First-principles data

According to HSE06 (relaxed in HSE06), the O-site N dopant in a-InGaZnO4 (3 K/ps quench) (oxygen site, original nearest neighbors: Ga 1.84 Å, In 2.06 Å, In 2.12 Å) (remark: a learned potential made the glass; not checked against measurements, and a related check on crystals missed; one site in one model) has a ΔE for filling V_O with ½N2 (q = 0 → -1, EF = E_CBM, negative if favorable) of 0.05 eV and a ΔE for filling V_O with ½N2 (q = +2 → -1, EF = E_CBM, negative if favorable) of -0.12 eV.